Computed values

Within PBEsol, As substituting for C (5-fold site) in rhombohedral Al4C3 [R-3m] (1 in 27) is found to have a substitution energy E_sub of 2.6 eV. Within PET-OMat-S (machine-learned potential), Sc substituting for Ti in Ti4Co7Ge6 [Im-3m] (1 in 8) is found to have a substitution energy E_sub of -0.5 eV.